First-principles data

When the (0 0 1) CrSbSe surface (space group P2_13) (6.3 Å thin film) is calculated with GGA-PBEsol, the magnetic moment is 1.00 μB per atom.

When a Sb substitutional on Hg (SbHg) in CuHg2GaSe4 (space group I-42m) (sublattice concentration 1/8) is calculated with MS0 (remark: doubtful: it includes the strain energy of another functional's geometry), the substitution energy is 1.72 eV.

When the (1 0 0) Ti5In2Sb surface (space group I4/mmm) (10.4 Å thin film) is calculated with GGA-PBEsol, the computed band gap is 0.00 eV.

We ran r2SCAN+rVV10+SOC on the (1 1 0) AuCuSi surface (space group F-43m) (8.1 Å thin film) and found that its work function is 4.73 eV.

We ran GGA-PBEsol on a Pb substitutional on Ge (PbGe) in FeAl6Ge2 (space group P31m) (sublattice concentration 1/12) and found that its substitution energy is 1.12 eV.

When Pt2AuCu5 (space group I4/mmm) is calculated with LDA (remark: doubtful: it includes the strain energy of another functional's geometry), the formation energy is -0.05 eV per atom.

When YScAsTe (space group R3m) is calculated with HSE06, the density of states within about 0.2 eV of the Fermi level is 0.450 states/eV per atom and the mean Fermi velocity is 4.285 10⁵ m/s.

When the (1 1 0) TaPt4 surface (space group I4/m) (13.3 Å thin film) is calculated with GGA-PBEsol, the surface energy is 2.43 J/m².

We ran mBEEF on neutral antisite Pb on the Te sublattice (PbTe) (site 3 of 3) in Pb3Zn2S2Te3 (space group Cm) (30-site supercell, all Δμ = 0 relative to the elemental phases) (remark: doubtful: it includes the strain energy of another functional's geometry) and found that its formation energy is 1.98 eV.

We ran BLYP on Sr3AlO (space group Pm-3m) and found that its density of states within about 0.4 eV of the Fermi level is 0.712 states/eV per atom.

We ran LDA on HfMoO4 (space group Cmmm) and found that its density of states within about 0.4 eV of the Fermi level is 0.447 states/eV per atom, its spin polarisation near the Fermi level is 69.66 % and its largest spin moment on one atom is 1.678 μB.

We ran HSE06 on a (001) film of InI2 (about 11 Å thick) and found that its computed smallest direct gap is 2.529 eV.

When the (0 0 1) Sc2MoO6 surface (space group P4_2/mnm) (9.3 Å thin film) is calculated with HSE06, the ionization energy is 5.41 eV.

When Sr5CaSeTe5 (space group Cm) is calculated with GGA-PBEsol (remark: doubtful), the electron effective mass is 0.34 electron masses.

We ran AM05 on Mg2AgInS4 (space group Cm) and found that its electron effective mass is 0.20 electron masses.

When a neutral vacant Ba site (VBa) in Ba2LaNbO6 (space group P2_1/c) (40-atom simulation cell) is calculated with HISS, the computed widest gap near the Fermi level is 2.404 eV, the computed gap between filled and empty levels is 1.575 eV and the largest spin moment on one atom is 0.750 μB.